First-principles data

With WC, we obtain for ScVNb<sub>2</sub>O<sub>8</sub> [C222, orthorhombic] (remark: doubtful: it includes the strain energy of another functional's geometry) a formation energy per atom of -2.9 eV/atom. Calculations on Ta<sub>2</sub>Si<sub>3</sub>C<sub>4</sub>Ge [P3m1, trigonal] with SevenNet-l3i5 (machine-learned potential) (remark: doubtful: it includes the strain energy of another functional's geometry) yield a formation energy per atom of 0.0 eV/atom. With r²SCAN, we obtain for Al3NPAs [P3m1] a formation energy per atom of -0.7 eV/atom. Calculations on Zn<sub>3</sub>Ag<sub>3</sub>AsP<sub>2</sub> [P-6, hexagonal] with PET-OMAD-S (machine-learned potential) yield a formation energy per atom of 0.2 eV/atom. Calculations on InAl<sub>5</sub>N<sub>6</sub> [P3m1, trigonal] with MACE-MPA-0 (machine-learned potential) yield a formation energy per atom of -1.1 eV/atom. Calculations on Ti<sub>6</sub>ZnSn [P-6m2, hexagonal] with GGA-PBE yield a formation energy per atom of -0.2 eV/atom. Calculations on MgZnGa [I-4m2] with PET-MAD-S 1.6 (machine-learned potential) yield a formation energy per atom of 0.2 eV/atom. Calculations on SnSi<sub>2</sub>GeO<sub>8</sub> [C2, monoclinic] with LDA yield a formation energy per atom of -2.4 eV/atom. Calculations on PtGeSeTe [P4/mmm] with r²SCAN yield a formation energy per atom of -0.1 eV/atom. With r²SCAN, we obtain for Pb<sub>2</sub>Pd<sub>3</sub>Ge [R-3m, rhombohedral] a formation energy per atom of -0.3 eV/atom. With PET-MAD-S 1.6 (machine-learned potential), we obtain for Sn<sub>2</sub>CGe [Cm, monoclinic] a formation energy per atom of 0.6 eV/atom. Experiment gives K2SnCl6 (Fm-3m) a formation enthalpy of -1518 kJ/mol (single crystal, 298 K). Calculations on vacancy-ordered double perovskite potassium hexachlorostannate(IV) [Fm-3m, cubic] with GGA-PBEsol yield a formation energy per atom of -1.5 eV/atom. With optB88-vdW, we obtain for SbAlPAs [Pmn2<sub>1</sub>, orthorhombic] (remark: doubtful: it includes the strain energy of another functional's geometry) a formation energy per atom of -0.1 eV/atom. Calculations on Se<sub>3</sub>Cl<sub>2</sub> [P2<sub>1</sub>/c, monoclinic] with SevenNet-l3i5+D3(BJ) (machine-learned potential) yield a formation energy per atom of -0.2 eV/atom. With PET-OMat-S (machine-learned potential), we obtain for Pt2PdIrSi4 [Pm] a formation energy per atom of -0.7 eV/atom. With PET-OMat-S (machine-learned potential), we obtain for Li<sub>2</sub>NiHfS<sub>4</sub> [P2/m, monoclinic] a formation energy per atom of -1.1 eV/atom.